First-principles data

We ran DFT-r2SCAN on the (110) orthorhombic ScCoGa surface (space group Pnma) and found that its surface formation energy is 1.67 J/m2.
When TbIr₃B₂(101̄1) (space group P6/mmm) is calculated with DFT-r2SCAN, the surface formation energy is 1.95 J/m2.
When the (10-13) trigonal CuScS<sub>2</sub> surface (space group P3m1) is calculated with DFT-r2SCAN, the surface formation energy is 0.60 J/m2.
When the (10-12) hexagonal Ti<sub>2</sub>TaN<sub>3</sub> surface (space group P6<sub>3</sub>/mmc) is calculated with DFT-r2SCAN, the surface formation energy is 2.27 J/m2.
We ran DFT-r2SCAN on the (11-20) rhombohedral Be<sub>3</sub>B<sub>13</sub>N<sub>15</sub> surface (space group R3m) and found that its surface formation energy is 2.43 J/m2.
When the (110) cubic BaPtSi surface (space group P2<sub>1</sub>3) is calculated with DFT-r2SCAN, the surface formation energy is 0.91 J/m2.
We ran r2SCAN+rVV10 on the (001) tetragonal CaLa<sub>2</sub>Sb<sub>2</sub>Te<sub>3</sub> surface (space group P4/nmm) and found that its surface formation energy is 0.40 J/m2.
When the (401) orthorhombic Zn<sub>3</sub>Ge<sub>2</sub>Se<sub>4</sub>S<sub>3</sub> surface (space group C222<sub>1</sub>) is calculated with DFT-r2SCAN (remark: may be polar), the surface formation energy is 0.47 J/m2.
We ran r2SCAN+rVV10 on the (0001) hexagonal Sc<sub>3</sub>Nb<sub>2</sub>Bi<sub>3</sub> surface (space group P6<sub>3</sub>/mcm) and found that its surface formation energy is 1.23 J/m2.
We ran r2SCAN+rVV10 on the (13-1) monoclinic La<sub>3</sub>AgSb<sub>2</sub>Te<sub>2</sub> surface (space group Cc) and found that its surface formation energy is 0.90 J/m2.
We ran DFT-r2SCAN on the (010) orthorhombic Sc<sub>2</sub>Hf<sub>3</sub>Ge<sub>4</sub> surface (space group Pnma) and found that its surface formation energy is 1.36 J/m2.
We ran DFT-r2SCAN on the (010) orthorhombic Ba<sub>3</sub>ZnO<sub>4</sub> surface (space group Pmc2<sub>1</sub>) and found that its surface formation energy is 0.52 J/m2.
We ran DFT-r2SCAN on the (0001) surface of CeThO4 (space group P-3m1) and found that its surface formation energy is 0.36 J/m2.
We ran DFT-r2SCAN on the (131) monoclinic K<sub>2</sub>CeO<sub>3</sub> surface (space group C2/m) and found that its surface formation energy is 0.46 J/m2.
We ran DFT-r2SCAN on the (101) monoclinic Cs<sub>4</sub>KTiWO<sub>3</sub>F<sub>9</sub> surface (space group Pm) and found that its surface formation energy is 0.21 J/m2.
We ran r2SCAN+U+rVV10 on the (11-26) surface of CsCu5O3 (space group R-3m) (remark: may be polar) and found that its surface formation energy is 0.80 J/m2.